Compound  Symmetry  System  Functional  Remark  Result
amorphous fluorinated silicon oxide (SiOF) with 7 at.% fluorine (simulation cell Si36F8O68)  -  one HCl molecule  transition-state theory on rev-vdW-DF2 on r2SCAN+rVV10 geometries  not checked against measurements; the glass is a bond-switching model; may hold only below about 10^5 Pa; uncertain by an order of magnitude or more; a real film may be far more permeable  log10 of the permeability in mol/(m s Pa) (dilute gas, 25 °C, median over 5 cells) -27.6
amorphous mixed oxide of indium, gallium and zinc in the atomic proportions 1:2:1  -  O atom (bonded to 2 Ga and 1 Zn at 1.83 to 2.09 Å), sample 2, generated by quenching, no defect introduced  r²SCAN  such values missed their lab check; a learned potential made the glass  quadrupole coupling C_Q of ¹⁷O 4.05 MHz; field-gradient asymmetry η 0.38
clean (010)-oriented NiSi surface (Pnma convention, b shorter than a and c)  -  Br atom (bonded to Si of the surface; one of 2 alike) of reacted Br2 (split into 2 × Br (on Si)), coverage 0.89 × 10¹⁴ cm⁻²  RPBE ΔSCF on r2SCAN+rVV10 geometries  not checked against measurements; the thin slab distorts; the surface is metastable, as it has a lower form; other products may be lower  core-level Br 3d5/2 binding-energy shift (relative to Br bonded to Br in gaseous Br2, after adding the adsorbate-free surface's work function) -4.01 eV
ZrO2(-111) (monoclinic, clean surface)  -  ordered monolayer of the sulfonic acid C12H26O3S (R-SO3H → RSO3* + H*, R = dodecyl, H* on a surface anion), 2.25 × 10¹⁴ molecules/cm², 1 per cell  rev-vdW-DF2  not checked against measurements  reaction energy per molecule (from the uncoated surface and the gas, negative if favourable) -3.86 eV; reaction energy per area (from the uncoated surface and the gas, negative if favourable) -8.7 eV/nm²
amorphous Ta2O5 film surface with an areal OH density of 4.7/nm²  -  reaction O-H* + Ru(EtCp)2 → O-Ru(EtCp)* + EtCpH (Ru(EtCp)2 = bis(ethylcyclopentadienyl)ruthenium) at a full inhibitor layer of aniline (bound by aniline + OH* → C6H6N* + H2O; 3.9 per nm²), less one molecule per cell,, 1.27 nm² periodic slab model  r2SCAN+rVV10  not checked against measurements; from a constrained structure, not a true saddle; one patch of a glass that a learned potential made; the slab has a lower form  transition-state energy (relative to the separated reactants) 0.35 eV; shift of the transition-state energy by the inhibitor (inhibited less uninhibited surface, each at its best site) 0.22 eV
the gas-phase oxidative addition MoCp(CO)(NO) + HCl → MoHCpCl(CO)(NO)  -  -  transition-state theory with Eckart tunneling on ωB97M-V//ωB97X-D3(BJ) (ωB97X-V for some structures)  this method missed its lab check on rates; in ωB97M-V at 300 °C it's limited by collisions, so only an upper bound; overstated, as the saddle lies below the reactants; may be far slower at low pressure  log10 of the rate constant in cm³ molecule⁻¹ s⁻¹ (100 °C, high-pressure limit) -9.4; log10 of the rate constant in cm³ molecule⁻¹ s⁻¹ (200 °C, high-pressure limit) -9.4; log10 of the rate constant in cm³ molecule⁻¹ s⁻¹ (300 °C, high-pressure limit) -9.3; log10 of the rate constant in cm³ molecule⁻¹ s⁻¹ (400 °C, high-pressure limit) -9.3
the gas-phase dissociation Ir(acac)(C2H4)⁻ → Ir(C2H4) + acac⁻  -  acac: acetylacetonato  ωB97M-V//ωB97X-D3(BJ)  not checked against measurements  dissociation energy at 0 K 2.19 eV
MeSH adsorbed on fluorinated α-Al2O3(0001), with 15.3 bridging F per nm²  -  coverage 0.73 × 10¹⁴ cm⁻², molecular state  rev-vdW-DF2//r2SCAN+rVV10  not checked against measurements  adsorption energy (negative if bound) -0.20 eV
gas-phase reaction Al(N(CH3)2)2Cl → Al(N(CH3)2)(CH3N)Cl + CH3  -  -  a collision-limit estimate on CCSD(T)//PBE0-D3(BJ) with Lindemann falloff  not checked against measurements  log10 of an upper bound on the rate constant in s⁻¹ (300 °C, in 100 Pa of N2) -13.3
scandium and vanadium co-doped tetragonal-phase ZrO2 (P42/nmc), at 6.25% and 6.25% of cation sites, respectively  -  fully relaxed Zr28Sc2V2O64 supercell, one special quasi-random structure  r²SCAN  not checked against measurements; the tetragonal cell is distorted, and is tetragonal only on average  shortest edge of the pseudocubic cell 5.085 Å; middle edge of the pseudocubic cell 5.102 Å; longest edge of the pseudocubic cell 5.221 Å
Mo3Al  Pm-3n  -  PBEsol + non-self-consistent spin-orbit coupling on rescaled r2SCAN geometries  not checked against measurements  bulk ballistic conductance per area at 300 K (along [111]) 0.494 ×10¹⁵ S/m²
TiO2 in the anatase structure with 1 interstitial Mg accompanying 1 Mg-for-Ti substitution per 8 formula units  -  lowest in energy of the arrangements tried, cell shape and volume relaxed, space group P1  GGA-PBEsol  not checked against measurements  calculated band gap 2.10 eV